r2SCAN gives the tungsten iridium platinum boride W2Ir2PtB5 (Imm2) a computed bandgap energy of 0.0 eV.
r2SCANh gives half-Heusler ScRhTe a high-frequency relative permittivity of 13.61, a lowest zone-center optical phonon frequency of 173 cm^-1 and a highest zone-centre vibrational frequency including the LO shift of 257 cm^-1.
PBEsol predicts that a (110)-oriented fcc elemental gallium surface has an electron work function of 4.1 eV. Experimentally, Ga (phase not stated) has a work function of 4.2 eV (polycrystal or average over low-index faces).
strained cells' levels (r2SCAN, without spin-orbit coupling) gives the radium niobium oxide RaNb8O14 (Pbam) a deformation potential constant for holes of 1.1 eV.
r2SCANh gives AgGaTeS (Cc) a high-frequency relative permittivity of 7.34, a lowest zone-center optical phonon frequency of 34 cm^-1 and a highest zone-centre vibrational frequency including the LO shift of 366 cm^-1.
r2SCAN gives holmium hexaboride (Pm-3m) (remark: 4f moments left out) a magnetic moment of 0.0 μB/atom.
PBEsol, with independent particles gives the lanthanum bismuth selenide La3Bi2Se (P-3m1) (gap: HSE06, wavelength: 193, period: 100, width: 30, height: 150) an optical constant n of the film at a wavelength of 193 nm of 1.32 and an optical constant k of the film at 193 nm of 2.31.
r2SCANh gives the lithium tantalum niobium oxide Li4Ta3NbO12 (R3) a cell volume per atom of 10 A^3/atom.
r2SCAN gives the (131) surface of titanium gallium nitride Ti4GaN2 (Cmcm) a surface formation energy of 2.1 J/m2.
r2SCAN gives wurtzite-derived Mg2SbN3 a κ_lat along the a axis at 300 K from the phonon Boltzmann equation in r2SCAN of 38.24 W/(m K), a component of the lattice thermal conductivity tensor along b at 300 K (DFT-r2SCAN, BTE) of 39.00 W/(m K), a lattice thermal conductivity along the c axis at 300 K (BTE, r2SCAN) of 47.84 W/(m K), a MFP below which phonons contribute 50% of κ_lat at 300 K (r²SCAN, BTE) of 276.7 nm, a lattice contribution to the thermal conductivity at 300 K (directional average, single isotope per element, r2SCAN + BTE) of 43.21 W/(m K) and a four-phonon contribution to the total scattering rate of heat-carrying phonons at 300 K (BTE, r2SCAN) of 2.3 %.
PBEsol predicts that the lanthanum nickel indium boride La4Ni2InB6 (R-3m) has a formation energy from the elements of -0.5 eV/atom.
r2SCAN gives NaCuNiSnO4 (P2/m) an elastic shear modulus of 57 GPa and a Young's modulus of 149 GPa.
r2SCAN predicts that the scandium selenide Sc6Se5 (R3m) has a bulk modulus K of 80 GPa.
Boltzmann equation in r2SCAN, with Zn's mass set to 9 predicts that the zinc beryllium oxide ZnBeO2 (I-42d) (temperature: 300, grain: 20, mass of: Zn, mass: 9.0) has a Tr(κ_ph)/3 at T = 300 K from the phonon Boltzmann equation at the r2SCAN level, with one atomic species assigned a different mass of 77.21 W/(m K), a lattice thermal conductivity along the most conductive direction at 300 K (BTE, r2SCAN, atomic mass of one element changed) of 80.26 W/(m K), a smallest principal component of the lattice thermal conductivity tensor at 300 K from the Boltzmann transport equation with r²SCAN and a modified mass for one element of 71.11 W/(m K), a lattice thermal conductivity anisotropy κ_max/κ_min at 300 K with one element's mass changed (BTE, r2SCAN) of 1.13, a κ_lat (avg., isotopically pure, 300 K, r2SCAN-BTE, mass of one element modified) of 78.55 W/(m K) and a mean relative phonon linewidth at 300 K (BTE, r2SCAN, one element's mass changed) of 0.39 %.
r2SCAN gives the Y-Rh-In compound Y2Rh3In5 (Cmc2_1) an electrical resistivity at 300 K of 64 μΩ·cm.
r2SCAN+rVV10 predicts that Zn3Mn9O16 (P-4m2) has a lowest zone-center optical phonon frequency of 91 cm^-1.